BiSbO₄ [#65] / PET-OMat-S (machine-learned potential) / shear modulus (Hill average): 61.47 GPa / Young's modulus (Hill average): 160.7 GPa
CaCu₃Ru₄O₁₂ [#204] / MACE-MPA-0 (machine-learned potential) / energy of formation: -1.21 eV/atom